DFT results

MnO in I-4m2
functional: r2SCAN
largest spin moment on one atom: 4.173 μB
experiment: MnO (Fm-3m): ordered moment = 5 μB (for Mn, neutron diffraction)

GeIn$_2$O$_7$Si in Cm, under biaxial strain of -1.5% in the (001) plane
functional: LDA
hole mass (harmonic mean over directions): 2.093 m_e

SSe$_3$W$_2$ in Cm
functional: PET-OMAD-S (machine-learned potential)
remark: doubtful: it includes the strain energy of another functional's geometry
formation energy: -0.7 eV/atom

Ho2PrCr6Bi6 in C2
functional: PBE
formation energy: 0.1 eV/atom

cubic perovskite AlLaO$_3$, under biaxial strain of +1.6% in the (001) plane
functional: PBEsol
remark: doubtful
hole mass (harmonic mean over directions): 0.891 m_e

otavite (CCdO$_3$)
functional: WC
calculated smallest direct gap: 3.726 eV

GeMgO$_3$ in C2/m, under biaxial strain of -1.5% in the (001) plane
functional: PBE
remark: doubtful
hole mass (harmonic mean over directions): 4.694 m_e

AlAsB$_6$N$_6$ in Fmm2
functional: GFN1-xTB (tight binding)
volume: 11 Å³/atom